First-principles data

When BiAsO4 (space group I41/a) (-0.5% biaxial strain in the (110) plane) is calculated with r²SCAN, the E(ε) − E(0) is 0.378 meV per atom and the direction-averaged in-plane stress σ$_{ip}$ (positive for tension) is -0.959 GPa.